Calculated properties

HSE06+D3 run on ZrMo2O8 [P-3m1], -1% uniaxial strain along [1-100] finished: mean transverse strain = 0.536 %
r2SCAN run on rhombohedral Au₆In₅Bi [R32], uniaxial [11̄00] strain of +1.5% finished: mean transverse strain = -0.635 %
r2SCAN run on rhombohedral IrCu₆ [R3̄m], uniaxial [0001] strain of +0.5% finished: mean transverse strain = -0.120 %
HSE06+D3 run on cinnabar-type mercury monoxide, uniaxial [112̄0] strain of +1% finished: mean transverse strain = -0.233 %
r2SCAN run on Ti6O [P-31m], +1% uniaxial strain along [0001] finished: mean transverse strain = -0.219 %
r2SCAN run on Ba2AlGaSn2H2 [P3m1], +0.75% uniaxial strain along [0001] finished: mean transverse strain = -0.112 %
HSE06 run on zircon-type ytterbium orthoarsenate, uniaxial [001] strain of -3% finished: mean transverse strain = 1.007 %
r2SCAN run on rhombohedral VHfCN [R3m], uniaxial [11̄00] strain of -0.75% finished: mean transverse strain = 0.170 %
r2SCAN run on Zr2Co2Sn [P4/mbm], +1.5% uniaxial strain along [001] finished: mean transverse strain = -0.542 %
PBEsol run on hexagonal Rh₄Co₅Ni [P6̄m2], uniaxial [112̄0] strain of +3% finished: mean transverse strain = -0.852 %
PBEsol run on tetragonal Cd₃Dy [I4/mmm], uniaxial [110] strain of +1.2% finished: mean transverse strain = -0.448 %
r2SCAN run on 211 MAX phase Ti₂AlC, uniaxial [0001] strain of +1% finished: mean transverse strain = -0.152 %
r2SCAN run on TiNi3Ge2 [P63/mmc], -2.4% uniaxial strain along [0001] finished: mean transverse strain = 0.583 %
r2SCAN run on trigonal VMo₂Si₃C₆ [P3m1], uniaxial [11̄00] strain of +3% finished: mean transverse strain = -0.771 %
HSE06 run on rhombohedral Ga₂Al₂BAs₅ [R3m], uniaxial [0001] strain of -1.2% finished: mean transverse strain = 0.249 %
r2SCAN run on tetragonal In₅P₄Sb [I4̄m2], uniaxial [001] strain of +1.5% finished: mean transverse strain = -0.513 %
r2SCAN+D3(BJ) run on trigonal HfTaSnTe₆ [P3m1], uniaxial [11̄00] strain of -1.5% finished: mean transverse strain = 0.406 %
r2SCAN run on rhombohedral In₆AlSb₇ [R3m], uniaxial [11̄00] strain of -1.5% finished: mean transverse strain = 0.406 %
r2SCAN run on tetragonal NbW₄Mo₅ [P4/mmm], uniaxial [001] strain of +1% finished: mean transverse strain = -0.234 %
r2SCAN+D3(BJ) run on Sn4S5Te3 [P3m1], -2% uniaxial strain along [1-100] finished: mean transverse strain = 0.697 %
PBEsol run on tetragonal ZrTiO₄ (zirconium titanate) [P4̄2₁m], uniaxial [001] strain of +1% finished: mean transverse strain = -0.340 %
PBEsol run on hexagonal Y₂Co₆Al₃B [P6̄m2], uniaxial [0001] strain of -2% finished: mean transverse strain = 0.836 %
r2SCAN run on Ta5Nb [P-3m1], +0.75% uniaxial strain along [0001] finished: mean transverse strain = -0.256 %
r2SCAN run on CoSc2O [R-3m], -2% uniaxial strain along [0001] finished: mean transverse strain = 0.555 %